{"compound": "amorphous form of InGaZnO4", "system": "O atom (bonded to 3 Zn; to 4 Zn without the defect; 1.79 Å from the defect) at an O vacancy (charge +2; the missing O was bonded to 1 Ga and 2 Zn; nearest metals Zn at 1.9 Å, Ga at 2.1 Å, Zn at 2.6 Å, Zn at 2.8 Å and Zn at 3.3 Å)", "method": "r2SCAN meta-GGA", "remark": "not checked against measurements; a learned potential made the glass; without the cell's charged background, about 0.2 eV higher per unit of positive charge; with the core hole its sign may differ", "O 1s binding energy shift without final-state effects, relative to the O average in the defect-free film [eV]": -0.41, "O 1s binding energy shift in the initial-state approximation, relative to the same atom without the defect [eV]": -0.17}
{"compound": "a-SiO2 slab with 4.1 surface OH per nm²", "system": "reaction O-H* + SiH3(NiPr2) → O-SiH3* + HNiPr2 (SiH3(NiPr2) = (diisopropylamino)silane), 1.45 nm² supercell", "method": "HSE06-D3(BJ)//r2SCAN+rVV10", "remark": "not checked against measurements; one patch of a glass that a learned potential made; the reference surface relaxed to a lower form; the slab has a lower form", "adsorbed-product state energy with respect to the isolated reactants [eV]": -1.21, "net reaction energy with reactants and products at infinite separation [eV]": -0.69, "energy required to desorb the gaseous product [eV]": 0.51}